triclinic Fe₂Si₄O₁₁ in P-1 was studied in r2SCAN+U+rVV10, where its largest local moment equals 3.66 μB, its spontaneous magnetization equals 0.00 T and its min(E_non-FM) − EFM equals -207 meV per magnetic atom.
orthorhombic HfMnSi in Pnma was studied in r²SCAN, where its largest local moment equals 3.05 μB, its spontaneous magnetization equals 0.00 T, its modulus of the electron spin polarization P(EF) equals 0.00 % and its min(E_non-FM) − EFM equals -64 meV per magnetic atom.